NiSi (011) covered by monoclinic HfO2 (10-1); r²SCAN+rVV10 (remark: an idealized interface; this method failed its lab check); frozen-ion inverse interfacial capacitance 0.6 m²/F; clamped-ion equivalent oxide thickness change ΔEOT 0.2 angstrom
P21/c ZrO2(110) on Fm-3m TiN(100); r²SCAN+rVV10 (remark: an idealized interface; this method failed its lab check); frozen-ion inverse interfacial capacitance -0.4 m²/F; clamped-ion equivalent oxide thickness change ΔEOT -0.1 angstrom
P42/nmc HfO2(100), distorted by relaxation, on P4/mmm TiAl(101); r²SCAN+rVV10 (remark: an idealized interface; this method failed its lab check); frozen-ion inverse interfacial capacitance 0.2 m²/F; clamped-ion equivalent oxide thickness change ΔEOT 0.1 angstrom
TaC (100) covered by monoclinic HfZrO4 (001); r²SCAN+rVV10 (remark: an idealized interface; this method failed its lab check); frozen-ion inverse interfacial capacitance -0.2 m²/F; clamped-ion equivalent oxide thickness change ΔEOT -0.1 angstrom
Pd (100) covered by LaLuO3 (100); r²SCAN+rVV10 (remark: an idealized interface; this method failed its lab check); frozen-ion inverse interfacial capacitance -0.7 m²/F; clamped-ion equivalent oxide thickness change ΔEOT -0.2 angstrom
P3121 GeO2(10-10) on monolayer WS2; r²SCAN+rVV10 (remark: an idealized interface; this method failed its lab check); frozen-ion inverse interfacial capacitance 9.1 m²/F; clamped-ion equivalent oxide thickness change ΔEOT 3.1 angstrom
Nb (100) covered by TeO2 (101); r²SCAN+rVV10 (remark: an idealized interface; this method failed its lab check); frozen-ion inverse interfacial capacitance 0.3 m²/F; clamped-ion equivalent oxide thickness change ΔEOT 0.1 angstrom
P42/nmc HfO2(101) on monolayer HfS2; r²SCAN+rVV10 (remark: an idealized interface; this method failed its lab check); frozen-ion inverse interfacial capacitance 6.2 m²/F; clamped-ion equivalent oxide thickness change ΔEOT 2.1 angstrom
Pca21 ZrO2(100) on Fm-3m Cu(100); r²SCAN+rVV10 (remark: an idealized interface; this method failed its lab check); frozen-ion inverse interfacial capacitance -0.2 m²/F; clamped-ion equivalent oxide thickness change ΔEOT -0.1 angstrom
InSe monolayer covered by SrF2 (111); r²SCAN+rVV10 (remark: an idealized interface; this method failed its lab check); frozen-ion inverse interfacial capacitance 7.5 m²/F; clamped-ion equivalent oxide thickness change ΔEOT 2.6 angstrom
bcc W (100) covered by BeO (11-20); r²SCAN+rVV10 (remark: an idealized interface; this method failed its lab check); frozen-ion inverse interfacial capacitance -0.6 m²/F; clamped-ion equivalent oxide thickness change ΔEOT -0.2 angstrom
Al (100) covered by CaZrO3 (010); r²SCAN+rVV10 (remark: carriers leaked into the film; an idealized interface; this method failed its lab check); frozen-ion inverse interfacial capacitance -2.0 m²/F; clamped-ion equivalent oxide thickness change ΔEOT -0.7 angstrom